First-principles data

- Cs₃NbO₄ (#44), -1.5% biaxial strain in the (001) plane: HSE06 calculated E_gap 4.80 eV
- N₅Nb₆O (#139): HSE06 near-Fermi-level density of states (DOS, window half-width ≈ 0.4 eV) 0.441 states/eV per atom